| compound | symmetry | functional | result | experiment |
|---|---|---|---|---|
| Ge2TeS2 | Cc, no. 9 | r2SCAN + SOC | valence spin splitting 38 meV; valence spin splitting coefficient α 0.35 eV Å; conduction spin splitting 100 meV; conduction spin splitting coefficient α 0.52 eV Å | - |
| Y6AgS5 | C2/m | DFT-r2SCAN | theoretical band gap 0.00 eV | - |
| CaRh2GaSi (calcium rhodium gallium silicide) | I4mm, no. 107 | DFT-r2SCAN | wavelength (dip in reflectance) 470 nm; reflectance (dip in reflectance) 46 % | - |
| BaCuZnF7 (barium copper zinc fluoride) | P21/c, no. 14 | DFT-r2SCAN | field gradient Vzz (Ba) 5.34 ×10²¹ V/m²; field gradient's asymmetry (Ba) 0.82; quadrupole coupling size (Ba) 30.5 MHz; highest NQR line (Ba) 16.9 MHz; field gradient Vzz (Cu) -1.64 ×10²¹ V/m²; field gradient's asymmetry (Cu) 0.23 | - |
| cubic perovskite thallium manganese chloride | - | r2SCAN+U+rVV10 | shear modulus 20.4 GPa; Young's modulus 52.7 GPa; Poisson ratio 0.29; density 4.89 g/cm³; hydrostatic bulk modulus 41.5 GPa; universal anisotropy index 0.11 | TlMnCl3 (phase not stated): density = 4.856 g/cm³ (298 K, from lattice constants) |
| OsIBr3 | Cc | r2SCAN+rVV10 | nearest neighbours (Os–Br) 2.41 Å; nearest neighbours (Os–I) 2.57 Å | - |
| intermetallic Ca3Cu2Al3 | Pnma, no. 62 | DFT-r2SCAN | mean Bader basin volume (Ca) 15.1 Å³; mean Bader basin volume (Cu) 28.1 Å³; mean Bader basin volume (Al) 25.0 Å³ | - |
| intermetallic Ba2MgGa | Cmcm, no. 63 | DFT-r2SCAN | states at the Fermi level 0.61 per eV per atom | - |
| Ta3C2As | P63/mmc, no. 194 | DFT-r2SCAN | formation energy -0.61 eV/atom | - |
| Pd8P2Te | C2/m, no. 12 | DFT-r2SCAN | field gradient Vzz (P) 2.18 ×10²¹ V/m²; field gradient's asymmetry (P) 0.68; field gradient Vzz (Te) 9.26 ×10²¹ V/m²; field gradient's asymmetry (Te) 0.65 | - |
| FrLiZnS2 (francium lithium zinc sulfide) | I-4m2, no. 119 | DFT-r2SCAN | hole mass (in the ab plane) 1.7 m_e; hole mass (along c) 3.0 m_e | - |
| Pb3O2(SO4) | Cmcm | DFT-HSE06 | theoretical band gap 3.84 eV | - |
| CeAuGe (cerium gold germanide) | P63mc, no. 186 | DFT-r2SCAN | states at the Fermi level 0.084 per eV per atom | - |
| Mg2Co5SiB2 | P4/mbm | DFT-r2SCAN | shear modulus 133 GPa; Young's modulus 329 GPa; Poisson ratio 0.24; density 6.42 g/cm³; hydrostatic bulk modulus 209 GPa; universal anisotropy index 0.03 | - |
| intermetallic NiRh9Pt2 | P4/mmm, no. 123 | DFT-r2SCAN | mean Bader charge (Ni) 0.27 e; mean Bader charge (Rh) 0.04 e; mean Bader charge (Pt) -0.30 e | - |
| TlBaFe2Br8 | P1 | DFT-HSE06 | sizes of the largest moments within atomic spheres (Fe) 3.91 μB; sizes of the largest moments within atomic spheres (Br) 0.16 μB | - |